DFT results

rev-vdW-DF2 gives adsorbed CH$_3$O on chd-precovered (1.9 nm⁻²) Ru(0001) (1.59 nm² cell, chd: 1,3-cyclohexadiene) a net charge of the adsorbed species by Bader analysis of -0.54 e, a Δφ on adsorption of -0.12 eV and a highest harmonic vibrational frequency of the adsorbate of 2947 cm⁻¹.
rev-vdW-DF2 predicts that COOH adsorbed on Rh(100) has a net charge of the adsorbed species by Bader analysis of -0.46 e, an adsorption-induced work function shift Δφ for a surface area of 1.16 nm² per adsorbate of 0.03 eV and a highest harmonic vibrational frequency of the adsorbate of 3565 cm⁻¹.
rev-vdW-DF2 predicts that (CH3)2NNH2 on Cl/Ir(111) at an Cl precoverage of 7.8 atoms/nm² (1.03 nm² cell) (remark: the search may have missed a lower arrangement of the layer) has a net charge of the adsorbed species by Bader analysis of 0.40 e, a Δφ on adsorption of -0.84 eV and a highest harmonic vibrational frequency of the adsorbate of 3213 cm⁻¹.